## TiP-type HfAs
DFT-r2SCAN results
density ρ: 10.66 g/cm3
DOS(EF): 0.28 per eV per atom

## PdSe2Br6 (C2/m)
DFT-r2SCAN results
principal EFG component Vzz at Br: 76.00 10²¹ V/m²
ηQ(Br): 0.12
bromine-79 nuclear quadrupole resonance (NQR) frequency: 284.3 MHz
⁷⁹Br quadrupolar coupling constant CQ: 567.3 MHz

## cubic Tc3Zr (Fm-3m)
DFT-PBEsol results
calculated VBM–CBM gap: 0.00 eV

## orthorhombic Nb2Sr2O7 (Ima2)
DFT-r2SCAN results
net spin moment: 0.00 μB/atom

## tetragonal Cd2Hg (I4/mmm)
r2SCAN+rVV10 results
ΔHf: -0.01 eV/atom

## tetragonal ThPtTe (P4/nmm)
DFT-PBE results
density ρ: 11.58 g/cm3
energy above the lowest-energy combination of other phases: 34 meV atom⁻¹
cohesive energy of the solid: 5.93 eV/atom
DOS(EF): 0.33 per eV per atom

## tetragonal MoRaO4 (I41/amd)
DFT-HSE06 results
calculated Eg (direct): 5.54 eV

## orthorhombic BiRb2CsO4 (Pmn21)
DFT-r2SCAN results
average volume per atom: 24.3 A^3/atom

## rhombohedral Tc7MoZr2Sc2 (R3m)
a calculation of the electrons' pair interaction (RPA screening on LDA's bands, with Morel-Anderson retardation) results
Coulomb pseudopotential μ* for a phonon energy of 25 meV: 0.12

## trigonal AuPdSb2 (P-3m1)
DFT-r2SCAN results
net spin moment: 0.00 μB/atom

## cubic GaLiRb2F6 (Fm-3m)
DFT-r2SCAN results
optical permittivity ε_opt: 2.19
minimum optical phonon frequency at q = 0: 111 cm⁻¹
top of the phonon spectrum at Γ with the LO–TO correction applied: 508 cm⁻¹
mean infrared-active phonon frequency: 172 cm⁻¹

## Mg2Ir (I4/mmm)
DFT-r2SCAN results
density ρ: 8.07 g/cm3
cohesive energy of the solid: 3.87 eV/atom
DOS(EF): 0.29 per eV per atom

## monoclinic SnICl (P21/m)
rev-vdW-DF2 results
calculated Eg (direct): 2.43 eV

## CsCu3O2 (P-3m1)
DFT-HSE06 results
ΔHf: -0.79 eV/atom

## tetragonal NbThGe (P4/nmm)
phonons alone in r2SCAN, at 300 K results
electron mean free path at 300 K: 7.6 nm

## trigonal ZrLi2Br6 (P-31m)
rev-vdW-DF2 results
average volume per atom: 26.6 A^3/atom

## orthorhombic Fe3O4 (Imma)
r2SCAN+U results
ΔHf: -1.65 eV/atom
expt.: Fe3O4 (magnetite, α, Fd-3m): formation enthalpy -1118.4 kJ/mol, or -1.6559 eV/atom (298 K)

## orthorhombic Ga2ZnSiN4 (Pmn21)
DFT-r2SCAN results
density ρ: 5.55 g/cm3
energy above the lowest-energy combination of other phases: 1 meV atom⁻¹
cohesive energy of the solid: 4.68 eV/atom

## trigonal HfCs2F6 (P-3m1), temperature: 300
Boltzmann equation in r2SCAN results
mean phonon Γ/ω at 300 K (r2SCAN BTE): 12.1 %

## hexagonal Ti5Si3N (P63/mcm)
DFT-r2SCAN results
average volume per atom: 13.6 A^3/atom

## orthorhombic LuTe3 (Cmcm)
anisotropic Eliashberg theory in PBEsol results
critical temperature within the anisotropic Migdal–Eliashberg formalism: 0.1 K

## PbTa2V2O11 (Cm)
DFT-r2SCAN results
ΔHf: -2.67 eV/atom

## tetradymite-type Hf2PTe2 (R-3m)
r2SCAN+D4 results
average volume per atom: 25.0 A^3/atom

## trigonal Ge3Si2O25P6 (P-31c)
DFT-HSE06 results
calculated Eg (direct): 6.61 eV